r2SCAN predicts that the (010) Nb5Mo5Si6 surface (space group Cm, #8) has a surface energy of 2.2 J/m2.
r2SCAN gives the (11-20) surface of Mg4Zn12TeS15 (space group R3m) a surface energy of 0.9 J/m2.
r2SCAN gives the (11-1) Y5Ir2O12 surface (space group C2/m, #12) a surface energy of 1.3 J/m2.
r2SCAN gives the (01-15) Zr2IrAl3 surface (space group R-3m, #166) a surface energy of 2.1 J/m2.
r2SCAN+rVV10 gives the (310) Sc5Sb4Se surface (space group I4/m, #87) a surface energy of 0.7 J/m2.
r2SCAN+rVV10 predicts that the (10-11) Sc2SbTe surface (space group P6_3/mmc, #194) has a surface energy of 1.0 J/m2.
r2SCAN gives the (111) Ag7Cr8Hf8SnS32 surface (space group Fmm2, #42) a surface energy of 0.7 J/m2.
r2SCAN+rVV10 predicts that the (001) SrScBi surface (space group I4/mmm, #139) has a surface energy of 0.5 J/m2.
r2SCAN predicts that the (104) surface of Ti4MnRu3 (space group P4/mmm) has a surface energy of 2.5 J/m2.
r2SCAN+rVV10 gives the (21-30) surface of In2Bi (space group P63/mmc) (remark: perhaps lowered by a distortion) a surface energy of 0.5 J/m2.
r2SCAN predicts that the (111) LaNi4O(AsO3)(AsO4)2 surface (space group P1, #1) (remark: may be polar) has a surface energy of 0.7 J/m2.
r2SCAN gives the (221) HfRh3B surface (space group Pm-3m, #221) a surface energy of 2.4 J/m2.
r2SCAN+rVV10 predicts that the (331) yttrium platinum bismuthide surface (space group F-43m, #216) has a surface energy of 1.4 J/m2.
r2SCAN+rVV10 gives the (001) La3N2 surface (space group C2/m, #12) a surface energy of 1.0 J/m2.
r2SCAN predicts that the (010) Cu2AlSe3 surface (space group Cc, #9) has a surface energy of 0.5 J/m2.
r2SCAN predicts that the (102) Sc3HfSi8 surface (space group Pmm2, #25) has a surface energy of 1.4 J/m2.
r2SCAN predicts that the (112) AgCuZnSnTe4 surface (space group I-4, #82) has a surface energy of 0.3 J/m2.
r2SCAN+rVV10 gives the (021) VWAsP surface (space group Pmn2_1, #31) a surface energy of 2.1 J/m2.
r2SCAN predicts that the (201) LaAg3Au surface (space group P2_1/m, #11) has a surface energy of 0.9 J/m2.
r2SCAN predicts that the (-111) Ag8Hg4NiGe3O16 surface (space group P1, #1) has a surface energy of 0.5 J/m2.
r2SCAN predicts that the (10-1) Zn15OsO16 surface (space group P1, #1) has a surface energy of 0.9 J/m2.
r2SCAN predicts that the (001) Ni7Pt3 surface (space group Pmm2, #25) has a surface energy of 2.1 J/m2.
RPBE gives the (110) Mn3Co4Ge surface (space group I4/mmm, #139) a surface energy of 2.1 J/m2.
r2SCAN gives the (11-1) Hf8C2N3 surface (space group C2/m, #12) a surface energy of 2.4 J/m2.
r2SCAN predicts that the (0001) Pd20Te7 surface (space group R-3, #148) has a surface energy of 0.8 J/m2.
r2SCAN+rVV10 gives the (31-2) LiSiF5 surface (space group C2/c, #15) a surface energy of 0.4 J/m2.
r2SCAN predicts that the (100) surface of Mg2Rh3Sn (space group Cmmm) has a surface energy of 1.7 J/m2.
r2SCAN gives the (10-11) Zr2Co17 surface (space group P6_3/mmc, #194) a surface energy of 2.4 J/m2.
r2SCAN gives the (101) Sc2Ti2N3 surface (space group C2/m, #12) a surface energy of 1.8 J/m2.
RPBE gives the (105) Cu3Au4 surface (space group I4/mmm, #139) a surface energy of 0.8 J/m2.
r2SCAN predicts that the (010) PtGa15Sn8O32 surface (space group P1, #1) (remark: may be polar) has a surface energy of 0.8 J/m2.
r2SCAN+U+rVV10 predicts that a (120) slab of Ba4CaCu2O6(CO3) (space group Amm2, #38) (remark: may be polar) has a surface energy of 1.0 J/m2.